rev-vdW-DF2 run on I2* on Si-terminated TaSi₂(101̄2) finished: shortest bond from adsorbate I to surface Si = 2.87 Å, I-I bond length within the adsorbate = 2.91 Å
DLPNO-CCSD(T)/CBS//B3LYP-D4 plus ωB97M-V/SMD solvation run on aqueous reaction Si(NH₂)F₂-NH₂ + HF + H₃O⁺ (Si–N cleavage, silicon nitride cluster model), associative mechanism, 3 additional explicit waters, preformed etchant complex at 1 mol/L (remark: this method missed its lab check; ωB97M-V's Si-N barriers are far below those from measured etch rates) finished: Gibbs energy barrier at 25 °C (largest rise from the reactants or any minimum reached first) = 78.3 kJ/mol, log10 of the Eyring rate per bond in s⁻¹ (25 °C, 1 mol/L of preassociated etchant) = -0.9
r²SCAN+rVV10 run on polar orthorhombic (Pca21) Hf0.5Zr0.5O2 with Yb on 6.25% of the cation sites and compensating vacancies on 1.56% of the O sites, stress-free, one quasi-random Hf15Zr15Yb2O63 cell finished: effective coordination number of O = 3.4, mean bond length of O = 2.139 Å
RPBE on rescaled rev-vdW-DF2 geometries run on Ru in place of one W atom 1.5 Å below the W(100) surface (remark: the same calculation in rev-vdW-DF2 missed its lab check on pure metals) finished: substitution energy (Ru taken from solid Ru, W returned to solid W) = 0.57 eV, segregation energy (from the like site 4.6 Å deep, negative if this site is favored) = 0.01 eV